First-principles data

S2Sb (C2/m, no. 12), NM calculation
functional: r2SCAN+rVV10
calculated least direct gap: 1.26 eV

FeGaNiO5Zn (P3m1, no. 156)
functional: DFT-HSE06
calculated least direct gap: 2.76 eV
density: 5.75 g/cm³
energy above competing phases: 154 meV/atom

Mg2Cd3S5 (C2)
functional: DFT-HSE06
calculated least direct gap: 3.01 eV
calculated band gap with spin-orbit coupling: 3.00 eV

CrO2 (Pmmn, no. 59)
functional: DFT-HSE06
calculated least direct gap: 1.32 eV